DFT results

Pt2Si in I4/mmm, +1% uniaxial strain along [110]
functional: LDA
N(E) within ~0.2 eV of EF: 0.270 states/eV per atom
mean magnitude of the group velocity on the Fermi surface: 9.817 10⁵ m/s

IrRe3 in Pm-3m, +2% (001) biaxial strain, out-of-plane dimension fixed
functional: SCAN
N(E) within ~0.2 eV of EF: 0.697 states/eV per atom
mean magnitude of the group velocity on the Fermi surface: 5.845 10⁵ m/s
E_strain: 30.83 meV/atom
average in-plane stress (tensile positive): 17.09 GPa

Ga4PAsSb2 in Cm, [001]–[010] shear strain: +2.25%
functional: LDA
remark: doubtful: the k-mesh, or the interpolation on it, may be too coarse
N(E) within ~0.2 eV of EF: 0.034 states/eV per atom

PtCoGe8 in C222
functional: PBEsol
N(E) within ~0.2 eV of EF: 0.386 states/eV per atom

IrLa2CaO6 in R-3, at the lattice parameters of CaLa2CoO6
functional: PBEsol
N(E) within ~0.2 eV of EF: 0.480 states/eV per atom
spin polarization around the Fermi energy: -79.86 %
G_VRH: 23.27 GPa
polycrystalline Young's modulus (Hill): 67.17 GPa
elastic stiffness constant C11: 291.2 GPa
elastic stiffness constant C12: 196.7 GPa

TiCoPtZn in F-43m
functional: r²SCAN
remark: not the ground state
N(E) within ~0.2 eV of EF: 0.334 states/eV per atom
mean magnitude of the group velocity on the Fermi surface: 4.525 10⁵ m/s
spin polarization around the Fermi energy: 75.16 %
G_VRH: 71.82 GPa
polycrystalline Young's modulus (Hill): 190.2 GPa
elastic stiffness constant C11: 229.9 GPa

CaAu5Si2 in Immm
functional: HSE12s+SOC
N(E) within ~0.2 eV of EF: 0.264 states/eV per atom

Al5Pt3Ti in Imm2, +3% [100] uniaxial strain, lateral dimensions fixed
functional: r²SCAN
N(E) within ~0.2 eV of EF: 0.545 states/eV per atom
uniaxial normal stress (compression negative): 6.394 GPa